When N on Si's site with added H near the interface of nitrided SiO2 on 4H-SiC(11-20) (interface 1, depth 2.3 Å on the 4H-SiC side) is calculated with DFT (r2SCAN) (remark: one site in one model; one charge is only metastable; the passivant doesn't stay bonded at the defect; includes a wider rearrangement of the stack; the same calculation in HSE06 missed its lab check), the thermodynamic charge-state transition energy (0/-1) measured from the valence band top of 4H-SiC is 5.13 eV and the thermodynamic charge-state transition energy (0/-2) measured from the valence band top of 4H-SiC is 3.83 eV.